DFT results

Q: What does rev-vdW-DF2 give for Rh(CH2CHCHCH2)Cp adsorbed on Rh(111) precovered with 5.7 NH per nm² (1.57 nm² cell)?
A: The shortest Rh_ads–Rh_surf distance is 2.52 Å, the nearest-neighbour C_ads–Rh_surf distance is 2.09 Å, the length of the longest Rh-C bond within the adsorbed species is 2.23 Å and the largest C-C bond length inside the adsorbate is 1.50 Å.